At the LAK on r2SCAN geometries level, an O atom (bonded to 2 Ga and 1 Zn; 3.61 Å from the defect) at an O vacancy holding one H (charge +1; as H on metal; the missing O was bonded to 2 In and 1 Ga; nearest metals Ga at 1.9 Å, In at 2.4 Å, In at 2.9 Å, Zn at 3.3 Å and Zn at 4.0 Å) in amorphous InGaZnO4 of low density (4.75 g/cm³) (remark: such values missed their lab check; a learned potential made the glass) shows a ¹⁷O quadrupole coupling constant (C_Q) of 5.08 MHz.